DFT results

compound, space group, functional, real part of the dielectric function at 633 nm, ε″(633 nm)
ZrPt9Zn2, P4/mmm, r2SCAN, 12, 30
Sc6AsP3S2, C2/m, r2SCAN, 7.0, 6.9
YRhZn3, P21/m, r2SCAN, -4.6, 23
Li2NbO3, Immm, r2SCAN, 0.82, 0.25
WRh5Pt6, Immm, r2SCAN, -22, 36
half-Heusler MnNiSb, F-43m, r2SCAN, 7.9, 9.8
Nb2PtAl3, P63/mmc, r2SCAN, 4.3, 20
Sr4Sn5Ge2, P2/m, r2SCAN, -2.4, 16